Calculations on Cr1 Zn12 (space group Im$\bar{3}$) (no spin) with DFT (r2SCAN) yield a formation energy per atom of 0.14 eV atom⁻¹.
With DFT (r2SCAN), we obtain for As1 Fe1 Ni1 (space group Pm) a formation energy per atom of -0.13 eV atom⁻¹.
With r2SCAN+rVV10, we obtain for orthorhombic CuGeO$_3$ (space group Pmma) a formation energy per atom of -1.40 eV atom⁻¹.
Calculations on Ba2UO5 (space group Pnma) with DFT (r2SCAN) yield a formation energy per atom of -3.33 eV atom⁻¹.
With hybrid DFT (HSE06), we obtain for Li1 S2 Sb1 (space group Pnma) a formation energy per atom of -0.74 eV atom⁻¹.
With r2SCAN+rVV10, we obtain for Br1 C1 Pa2 (space group R$\bar{3}$m) a formation energy per atom of -0.81 eV atom⁻¹.
With DFT (r2SCAN), we obtain for Ba7 Hf1 In4 Nb4 O24 (space group R3m) a formation energy per atom of -2.92 eV atom⁻¹.
With DFT (r2SCAN), we obtain for CaNi8Al10 (space group P4/mmm) (no spin) a formation energy per atom of -0.54 eV atom⁻¹.